formula & case & theory & remark & l = 0 component of the spin population in the atom's PAW augmentation sphere [electrons] & atomic p spin population (PAW sphere) [electrons] & net spin of d character in the atom's projector augmented-wave sphere [electrons] \\
\hline
a-InGaZnO$_4$ at a low density of 5.53 g/cm³ & In atom (neighbours O at 2.07, 2.09, 2.28, 2.37 and 2.37 Å; nearest metal Zn at 3.14 Å; 2.11 Å from the defect) with the most spin in its sphere at an O vacancy (charge +1; the missing O was bonded to 2 In and 1 Zn; nearest metals In at 2.1 Å, In at 2.1 Å, Zn at 2.7 Å, Zn at 3.6 Å and Zn at 3.7 Å) & r2SCAN meta-GGA & a learned potential made the glass; it may ionize in a larger cell; this form is never the stable one in HSE06 & 0.081 & 0.045 & 0.004 \\